Simulation summary

Calculations on ZrSnSi2O8 in Immm with PBEsol yield an E_f of -2.56 eV/atom.
Calculations on InGa2P2As in P3m1 (at 2 GPa) with r²SCAN yield a length of lattice vector a of 3.965 Å, a lattice parameter c of 9.813 Å, a ρ of 4.862 g/cm³, an average nearest-neighbor distance ⟨dNN⟩ of 2.406 Å, a distance from gallium to the closest atom in its first coordination shell of 2.348 Å and a distance from Ga to its farthest first-shell neighbor of 2.416 Å.
With rVV10, we obtain for CSi2O6 in C2 a hole effective mass mh* harmonically averaged over directions of 2.942 mₑ.
With MACE-MPA-0 (machine-learned potential), we obtain for KCo2Mg9 in P6/mmm a C44 of 27.25 GPa, a Hill-averaged Poisson ratio of 0.284, a longitudinal sound velocity vl (polycrystalline) of 4.317 km/s, a shear sound speed (polycrystalline) of 2.370 km/s and an elastic-constant Debye temperature TD of 273.4 K.
Calculations on HgSiSb2 in P4/mmm with PBE yield a density of states within about 0.2 eV of the Fermi energy of 0.412 states/eV per atom and an average electron speed at the Fermi level of 9.594 10⁵ m/s.
With optB88-vdW, we obtain for HfSnS2Se2 in P3m1 (+2% (0001) biaxial strain) a V/N of 25.5 Å³ per atom.
With PET-OMat-S (machine-learned potential), we obtain for Ag3Au3GaSb in R3m a lowest optical phonon frequency at Γ (imaginary shown as negative) of 16.40 cm-1.
With HSE06@PBE, we obtain for Mg2SeTe in R3m a calculated smallest valence-to-conduction band gap at the same k-point of 2.516 eV.